Computed values

Calculations on Sc5BiSb3Te (Cm, no. 8) with MACE-MPA-0 (machine-learned potential) yield a Voigt–Reuss–Hill shear modulus of 40.54 GPa, a VRH Young's modulus of 100.2 GPa, a frequency of the highest optical mode at Γ in the computed cell of 196.9 cm^-1, an E_mix (ref. Sc5Bi4Te and Sc5Sb4Te, both I4/m) of 1.319 meV/atom, an isotropic Poisson ratio (VRH) of 0.235 and a longitudinal sound velocity v_l (polycrystalline) of 4.447 km s⁻¹.
With MS1, we obtain for a Sc(Fe) center (next to 8 Fe) in D03 Fe3Ga (1 in 24) (remark: doubtful: the cells may be in different spin or electronic states, so their differences needn't come from the stated change) a DOS within ~0.4 eV of E_F of 0.736 states/eV per atom and a spin polarization around the Fermi energy of -42.77 %.
With r2SCAN, we obtain for a Na(Al) center in NiAs-type aluminium arsenide (P63/mmc, no. 194) (4.17% Na) a DOS within ~0.4 eV of E_F of 0.270 states/eV per atom.
With LDA, we obtain for a Ca(Mg) center in MgZn2O3 (C2221, no. 20) (1 in 8) (remark: doubtful: it includes the strain energy of another functional's geometry) an energy of substitution of -0.43 eV.